formula; space group; system; functional; remark; E_vac − E_CBM [eV]
Bi2HgCaBa; Cmc21, orthorhombic; (010) surface plane, d_slab = 9.3 Å; MS-PBEl; -; 1.9
Al2BP3; Imm2, orthorhombic; (100) surface plane, d_slab = 5.4 Å; HSE12s; -; 5.1
Rb2In2As2O; C2/m; (010) surface, 8.6 Å film; HSE06; -; 2.9
ordered In0.5Ga0.5Sb; Pmc21, orthorhombic; (110) surface plane, d_slab = 15.4 Å; LDA; -; 4.4
In2GeTe6; C2/c, monoclinic; (100) surface plane, d_slab = 12.4 Å; N12-SX; -; 4.2
Fr2Na3Br5; C2/m; (010) surface, 4.7 Å film; HSE12; -; 1.2
SnAt2; -; two-dimensional (2D) nanosheet; PBEsol; -; 3.9
Pb4GeTe5; R-3m; (11-20) surface, 8.9 Å film; PBEsol; -; 4.0
Ga3NAsSb; Cm, monoclinic; (010) surface plane, d_slab = 5.7 Å; r2SCAN+SOC; -; 4.4
WLiNa3O5; P-1, triclinic; (110) surface plane, d_slab = 8.7 Å; r2SCAN; -; 1.3
PtK2As2; Cmcm, orthorhombic; (100) surface plane, d_slab = 6.3 Å; HSE06; -; 1.1
ScAsTe; Pnma; (010) surface, 7.8 Å film; r2SCAN+SOC; -; 4.3
MgTe; R-3m; sheet, 2 layers; HSEsol; -; 3.0
Sn2PbTe3; Immm, orthorhombic; (010) surface plane, d_slab = 9.5 Å; r2SCAN; -; 3.7
Ni4ZnO5; Immm; (001) surface, 21.9 Å film; HSE06; not the ground state; 3.2
InNiO3; Pnma; (001) surface, 10.2 Å film; HSE06; doubtful; 6.1
NbCoTe2; P3m1; sheet, 1 layer; LAK; doubtful; 4.4
Rb2TeCl2Br4; I4/m, tetragonal; (101) surface plane, d_slab = 6.1 Å; PBEsol; -; 3.8
Ga2In3PSb4; Imm2, orthorhombic; (100) surface plane, d_slab = 8.8 Å; TASK; -; 3.5
InLaO3; P21/m, monoclinic; (010) surface plane, d_slab = 8.2 Å; PBEsol; -; 2.8
RhCs4O4; I4/m, tetragonal; (100) surface plane, d_slab = 17.2 Å; WC; not the ground state; 0.7
NbSe2IBr; P-1, triclinic; two-dimensional (2D) nanosheet, 2-layer stack; rVV10; -; 4.3
Al5P2AsSb2; R3m; (11-20) surface, 4.1 Å film; PBEsol; -; 3.8
HgPb2S3; C2/m, monoclinic; (100) surface plane, d_slab = 12.0 Å; HSE06; -; 3.1